Computed values

Crystal	Space group	Functional	Formation enthalpy [eV atom⁻¹]
MgNaP2Ru2	P4mm	r²SCAN	-0.64
Cl3KSn	Pm-3m	HSEsol	-1.41